Calculated properties

r²SCAN+U+rVV10 gives monoclinic FeCl2 in C2/m, No. 12 a bulk modulus of 26 GPa. As measured, FeCl2 (R-3m) has a bulk modulus of 35.3 GPa.

r²SCAN+rVV10 predicts that orthorhombic Sr3Ag2Bi3 in Cmcm, No. 63 has an energy of formation of -0.72 eV/atom.